DFT results

DFT (PBE) gives an O substitutional on C in B1 HfC (on 1 of 16 sublattice sites) (remark: doubtful: the k-mesh, or the interpolation on it, may be too coarse) a density of states within about 0.4 eV of the Fermi level of 0.166 states/eV per atom.